According to LDA, titanium-doped HfO2 in the polar Pca2_1 phase, Ti on 6.25% of cation sites ((111) film at +3% biaxial strain, one quasi-random Hf30Ti2O64 cell, lowest unconstrained path found for polarization reversal in 32 formula units) (remark: not checked against measurements; the saddle is unconfirmed) has a switching barrier Eb of 59.0 meV per formula unit.
At the HSE06 on r2SCAN geometries level, an O atom (bonded to 3 In and 1 Ga; 2.90 Å from the defect) at an O vacancy holding one H (charge +1; as H on metal; the missing O was bonded to 2 In and 1 Ga; nearest metals In at 2.1 Å, In at 2.1 Å, Ga at 2.8 Å, Zn at 3.7 Å and Ga at 3.9 Å) in amorphous InGaZnO_x (In/Ga/Zn molar ratio 2/1/1) (remark: such values missed their lab check; a learned potential made the glass; includes a lasting rearrangement of the glass) shows a ¹⁷O C_Q of -2.04 MHz.
At the B2GP-PLYP-D3(BJ)//ωB97X-D3(BJ) level, the gas-phase electron-impact dissociative ionization e + ZrHF2 → ZrHF⁺ + F + 2e (remark: not checked against measurements) shows a reaction threshold energy from thermochemistry at 0 K of 13.99 eV.
According to ωB97X-D3(BJ), the oxidative addition reaction Fe(CO)4 + H2 → FeH2(CO)4 in the gas phase has a TS entropy at 298 K and 1 bar relative to separated reactants (singlet pathway, step 2 of 2) of -147.7 J/(mol K) and a zero-point correction to the barrier measured from the separated reactants for step 2 of 2 on the singlet pathway of 16.9 kJ mol⁻¹.
According to r2SCAN+rVV10, wurtzite ZnO with Be on 8.33% of the cation sites ((0001) film at -1% biaxial strain, one quasi-random Zn44Be4O48 cell) (remark: not checked against measurements) has a static dielectric constant in the c-plane, strain-clamped of 8.46 and a static relative permittivity εr along c at constant strain of 9.22.
At the HSE06 on r2SCAN geometries level, an O atom (neighbours Ga at 1.82 Å (which has 4 O), Zn at 1.88 Å (4 O), Zn at 2.14 Å (4 O), In at 2.26 Å (5 O); 2.81 Å from the defect) at an O vacancy holding two H (charge 0; as two H on metals; the missing O was bonded to 2 In and 1 Ga; nearest metals Ga at 1.8 Å, In at 2.3 Å, Zn at 2.8 Å, In at 2.9 Å and Zn at 3.5 Å) in amorphous InGaZnO4 (cooled at 270 K/ps) (remark: such values missed their lab check; a learned potential made the glass; includes a lasting rearrangement of the glass; the sign means little, as η is near 1) shows a ¹⁷O C_Q of -2.92 MHz and an EFG tensor asymmetry of 0.99.
At the r2SCAN+rVV10 level, the reaction Ru(tmm)(CO)3 → Ru(tmm)(CO)2* + CO (Ru(tmm)(CO)3 = tricarbonyl(trimethylenemethane)ruthenium) at a full inhibitor layer of acetic acid (bound by AcOH + OH* → C2H3O2* + H2O; 5.4 per nm²) on amorphous Al2O3 with 7.2 OH/nm² (1.11 nm² cell) (remark: not checked against measurements; a surface atom is drawn up, over an unknown barrier; one patch of a glass that a learned potential made; the reference layer relaxed to a lower form; the slab has a lower form) shows a ΔEr for forming the adsorbed products from the non-interacting reactants of 1.79 eV and a ΔE_rxn (separated reactants → separated products) of 1.96 eV.
At the RPBE//rev-vdW-DF2 level, dissociation of adsorbed SiClF3 into SiF3* and Cl* on Si-terminated t-WSi2(112) (tetragonal) shows a transition-state energy relative to the gas-phase reactant of 0.82 eV.